DFT results

oxygen vacancy, low-density amorphous InGaZnO4, 4.75 g/cc, sample #8, 168 atoms; DFT-r2SCAN (remark: a learned potential made the glass; not checked against measurements); average relative energy across all O sites, each only locally relaxed, with the most stable configuration found as zero, charge +2 1.79 eV